Calculated properties

r2SCAN+rVV10 run on MgCd3Te4 (Cm) finished: theoretical widest gap in the density of states around E_F = 1.534 eV, theoretical highest occupied to lowest unoccupied eigenvalue gap = 1.534 eV